Computed values

We ran rev-vdW-DF2 on the band of the C-C stretch of CH3 bonded to C (the lower in wavenumber of 2 such; 2 modes per cell) at the reacting site after the step Si-H* + Ir(acac)3 → Si-Ir(acac)2* + Hacac on H-passivated Si(100)-2×1 surface made up of H–Si–Si–H dimers (cell area 1.2 nm²) (remark: not checked against measurements; the product may have lower forms) and found that its infrared intensity per cell for polarization perpendicular to the surface is 0.4 km/mol.
We ran r²SCAN+rVV10 on the band of the Si-O stretch of OH bonded to Si (mixed with the motion of the slab's own bonds; bend of OH bonded to Si; the higher in wavenumber of 2 such; 4 modes per cell) at the reacting site after the step O-H* + MoCl5 → O-MoCl4* + HCl on hydroxylated (101) face of α-cristobalite SiO2 with 4.9 OH nm⁻² present as single silanols (cell area 1.6 nm²) (remark: not checked against measurements; the product may have lower forms) and found that its infrared intensity per cell for polarization perpendicular to the surface is 330 km/mol.